DFT results

We ran RS-DDH on calcium squarate (No. 141) and found that its calculated smallest direct gap is 7.152 eV.